Calculated properties

With optB88-vdW//rev-vdW-DF2, we obtain for the surface reaction HCN_ads → CN_ads + H_ads on single-crystal Co(0001) (remark: not checked against measurements) a reaction energy with each species adsorbed separately of 0.03 eV. With PBEsol, we obtain for (Ca, F) co-doped rutile TiO2 with 1 Ca replacing Ti and 2 F replacing O in 8 formula units (most stable configuration found, fully relaxed cell, P1 symmetry) (remark: not checked against measurements) a softest optical mode frequency at Γ (24 atoms per cell, LO-TO splitting not included) of 79 cm-1 and a Gamma-point frequency of the top optical branch (24-atom cell, nonanalytic term omitted) of 803 cm-1. Calculations on RbIn4 (space group I4/mmm, #139) (r2SCAN-optimized geometry) with PBEsol yield a (ρ₀λ)_a, constant mean free path of 16.9 ×10⁻¹⁶ Ω m², a product of bulk resistivity and electron mean free path for current along c, with constant mean free path of 38.0 ×10⁻¹⁶ Ω m² and a ρλ (constant λ, from direction-averaged σ) of 20.7 ×10⁻¹⁶ Ω m². With transition-state theory on optB88-vdW//r2SCAN+rVV10, we obtain for the reaction O-[C3H9Si]* + MoCl5 → O-MoCl4* + [C3H9Si]Cl at a full inhibitor layer of (dimethylamino)trimethylsilane (bound by SiMe3(NMe2) + H* → SiC3H9* + C2H7N; 3.9 per nm²), less one molecule per cell, on amorphous Ta2O5 with 4.7 OH per nm² (1.27 nm² cell, gas at 10 Pa) (remark: not checked against measurements; one patch of a glass that a learned potential made; the slab has a lower form; with estimated vibrations) a log10 of the surface reaction rate constant relative to the adsorbed state, k in s⁻¹, T = 400 °C of -5.7. Calculations on wurtzite AlN co-doped with Mg (16.7% of cation sites) and Hf (16.7% of cation sites) ((0001) film, 0% biaxial strain, one Al32Mg8Hf8N48 SQS, single-domain) with r2SCAN+rVV10 (remark: not checked against measurements) yield a piezoelectric coefficient e33 of 2.37 C/m2, a piezoelectric coefficient e31 of -0.68 C/m2, a piezoelectric coefficient e15 of -0.28 C/m2 and an e31,f piezoelectric coefficient of a substrate-clamped film of -1.93 C/m2. With PBEsol, we obtain for Y-doped monoclinic Hf0.5Zr0.5O2 (P21/c) with 6.25% of cation sites doped, charge-compensating O vacancies on 1.56% of O sites and uncompensated O vacancies on a further 1.56% (zero pressure, one Hf15Zr15Y2O62 SQS) (remark: not checked against measurements) a min(a_pc, b_pc, c_pc) of 5.137 Å, an intermediate pseudocubic lattice parameter of 5.203 Å and a length of the longest pseudocubic cell edge of 5.298 Å. With r²SCAN, we obtain for Hf on Si's site next to N on O's site in α-quartz SiO2 (space group P3221) (charge +2, C1 symmetry, atom: the defect's N, with 1 O, 1 Si and 1 Hf as neighbours) a highest local vibrational mode (LVM) frequency with only this atom allowed to move of 1044 cm-1, an Einstein-oscillator wavenumber ν̃_E for one atom vibrating along its second-stiffest axis in an otherwise rigid lattice of 637 cm-1 and an Einstein wavenumber along the softest principal axis (all other atoms fixed) of 356 cm-1. With LAK ΔSCF on r2SCAN geometries, we obtain for an In atom (neighbours O at 2.09, 2.15, 2.17, 2.19, 2.20 and 2.49 Å; nearest metal In at 3.25 Å; 2.77 Å from the defect) at interstitial H (charge +1; as a hydroxyl; nearest metals In at 2.6 Å, Zn at 2.7 Å, In at 2.8 Å, Ga at 3.0 Å and In at 3.1 Å) in reduced-density amorphous InGaZnO4 (ρ = 5.53 g cm⁻³) (remark: not checked against measurements; a learned potential made the glass; without the cell's charged background, about 0.2 eV higher per unit of positive charge) a XPS chemical shift ΔE_b of the In 3d level relative to its mean in the defect-free film of -0.04 eV.